| formula | system | functional | remark | binding energy relative to interstitial H 3.5 Å into amorphous SiO₂, bound positive, midgap Fermi level of amorphous La₂O₃ [eV] |
|---|---|---|---|---|
| O-deficient site (V_O) with added H close to the a-La₂O₃/a-SiO₂ interface | a-SiO₂ side of interface 1, d = 1.6 Å | HSE06 | one site in one model; the defect moves or rebonds away from this site; the passivant doesn't stay bonded at the defect; binding against interstitial H probably comes from the glass's unlike sites, not an attraction; an unsure charge correction; its depth differs with its charge; not checked against measurements | 0.88 |